Calculations on C7H13EuN2O12 [P-1, triclinic] with r²SCAN+rVV10 yield a ⟨q_Bader⟩(N) of -1.28 e, a ⟨q_Bader⟩(H) of 0.59 e, a ⟨q_Bader⟩(Eu) of 2.27 e, a ⟨q_Bader⟩(C) of 1.10 e and a ⟨q_Bader⟩(O) of -1.26 e.
With r²SCAN+rVV10, we obtain for RbYZnS3 [Cmcm, orthorhombic] a ⟨q_Bader⟩(Rb) of 0.83 e, a ⟨q_Bader⟩(Y) of 2.03 e, a ⟨q_Bader⟩(Zn) of 0.85 e and a ⟨q_Bader⟩(S) of -1.24 e.
With r²SCAN, we obtain for Ca2Ag5Al5 [Amm2, orthorhombic] a ⟨q_Bader⟩(Ca) of 1.43 e, a ⟨q_Bader⟩(Ag) of -1.39 e and a ⟨q_Bader⟩(Al) of 0.82 e.
Calculations on CuFe5(PO4)6 [R3, rhombohedral] with r²SCAN+U yield a ⟨q_Bader⟩(Cu) of 1.58 e, a ⟨q_Bader⟩(Fe) of 2.05 e, a ⟨q_Bader⟩(P) of 3.90 e and a ⟨q_Bader⟩(O) of -1.47 e.
With r²SCAN+rVV10, we obtain for Na2BiInSe4 [P2/m, monoclinic] a ⟨q_Bader⟩(Na) of 0.85 e, a ⟨q_Bader⟩(Bi) of 1.19 e, a ⟨q_Bader⟩(In) of 1.27 e and a ⟨q_Bader⟩(Se) of -1.04 e.
Calculations on Hf2ZnC [R3m, rhombohedral] with r²SCAN yield a ⟨q_Bader⟩(Hf) of 1.59 e, a ⟨q_Bader⟩(Zn) of -0.92 e and a ⟨q_Bader⟩(C) of -2.26 e.
Calculations on La4Ce3AcN8 [R-3m, rhombohedral] with r²SCAN yield a ⟨q_Bader⟩(La) of 1.74 e, a ⟨q_Bader⟩(Ce) of 1.86 e, a ⟨q_Bader⟩(Ac) of 1.87 e and a ⟨q_Bader⟩(N) of -1.80 e.
Calculations on ZrFe2SiC [Cmcm, orthorhombic] with r²SCAN yield a ⟨q_Bader⟩(Zr) of 1.89 e, a ⟨q_Bader⟩(Fe) of 0.09 e, a ⟨q_Bader⟩(Si) of -0.46 e and a ⟨q_Bader⟩(C) of -1.61 e.
Calculations on Y2AgC [P21/m, monoclinic] with r²SCAN yield a ⟨q_Bader⟩(Y) of 1.70 e, a ⟨q_Bader⟩(Ag) of -1.11 e and a ⟨q_Bader⟩(C) of -2.30 e.
Calculations on AgInGeSe4 [I-4, tetragonal] with r²SCAN+rVV10 yield a ⟨q_Bader⟩(Ag) of 0.32 e, a ⟨q_Bader⟩(In) of 1.12 e, a ⟨q_Bader⟩(Ge) of 1.03 e and a ⟨q_Bader⟩(Se) of -0.62 e.
With r²SCAN, we obtain for Rh2FeIn [P4/mmm, tetragonal] a ⟨q_Bader⟩(Rh) of -0.69 e, a ⟨q_Bader⟩(Fe) of 0.70 e and a ⟨q_Bader⟩(In) of 0.69 e.
With r²SCAN, we obtain for La5Pd5Pt2 [C2/m] a ⟨q_Bader⟩(La) of 1.51 e, a ⟨q_Bader⟩(Pd) of -1.01 e and a ⟨q_Bader⟩(Pt) of -1.25 e.
Calculations on β-BiFeO3 with r²SCAN+U yield a ⟨q_Bader⟩(Bi) of 1.97 e, a ⟨q_Bader⟩(Fe) of 1.90 e and a ⟨q_Bader⟩(O) of -1.29 e.
With r²SCAN+rVV10, we obtain for Rb3AgI2 [I4/mmm, tetragonal] a ⟨q_Bader⟩(Rb) of 0.80 e, a ⟨q_Bader⟩(Ag) of -0.74 e and a ⟨q_Bader⟩(I) of -0.83 e.
With r²SCAN, we obtain for Au7Sn [C2/m, monoclinic] a ⟨q_Bader⟩(Au) of -0.13 e and a ⟨q_Bader⟩(Sn) of 0.88 e.
With r²SCAN, we obtain for BaBe2AsP [I4mm] a ⟨q_Bader⟩(Ba) of 1.37 e, a ⟨q_Bader⟩(Be) of 1.60 e, a ⟨q_Bader⟩(As) of -2.23 e and a ⟨q_Bader⟩(P) of -2.33 e.